Computed values

Q: What does PBEsol ΔSCF on r2SCAN+rVV10 geometries give for a V atom (in Cl2OV; bonded to O and 2 Cl, and to O of the surface) of the adsorbed product of the step O-H* + VOCl3 → O-VOCl2* + HCl on α-cristobalite SiO₂(101) surface with 4.9 single silanol groups per nm² (adsorbed at a surface density of 0.61 × 10¹⁴ per cm²) (remark: its lab check passed, but had no case like this; its calibration, in a metal, may not carry over; the product may have lower forms; less sure, as electrons probably drifted into a level that the hole pulls down; less sure for a transition metal in a compound)?
A: The binding energy Eb of the vanadium 2p3/2 level with respect to the vacuum level of the surface without adsorbates (calibrated to one measured line) is 523.20 eV.

Task: estimate the r2SCAN with semicore states result for a Zn atom (bonded to 5 O at 1.97 to 2.20 Å) (the lower in coupling of 2 such) in am-InGaZnO₄ (melt-quench model no. 7, without defects) (remark: such values missed their lab check; a learned potential made the glass).
Answer: ⁶⁷Zn quadrupolar coupling constant C_Q 11.5 MHz

Q: What does r2SCAN+rVV10 give for 2-atom Ti nucleus on a Ta(110) substrate (lowest in energy among the flat-lying isomers)?
A: The smallest Ti-Ti separation within the cluster is 3.04 Å, the shortest bond length to surface Ta is 2.59 Å, the cluster net charge from Bader analysis is 0.98 e, the sum of the Hirshfeld spin moments of the cluster atoms is 0.0 μB and the adhesion energy from a single-point free-cluster reference at the supported geometry (positive if bound) is 8.29 eV.

Task: estimate the rev-vdW-DF2 result for solid-phase HgCl₂ (molecular solid, space group: Pnma, formula units per primitive cell: 4) (remark: this method missed its lab check on differences between like compounds; probably too high, as the crystal has no thermal expansion or disorder).
Answer: molar sublimation entropy Δ_subS_m(298 K, 1 bar) 149 J/(mol K)